DFT results

Q: What does DFT-HSE06 give for a Ni interstitial (Ni_i) in a-Si40N40O20 (at.%) (mean over sites) (remark: this method missed its lab check in oxides; a learned potential made the glass)?
A: The vertical level above valence band (charge +2 to +1) is 1.79 eV, the vertical level below conduction band (charge +2 to +1) is 2.90 eV, the vertical level above valence band (charge 0 to +1) is 0.86 eV and the vertical level below conduction band (charge 0 to +1) is 3.84 eV.

Task: estimate the DFT-HSE06 result for W on Y's site in amorphous Y2O3 (mean over sites) (remark: this method missed its lab check; a learned potential made the glass).
Answer: vertical level above valence band (charge -1 to 0) 3.25 eV and vertical level below conduction band (charge -1 to 0) 1.91 eV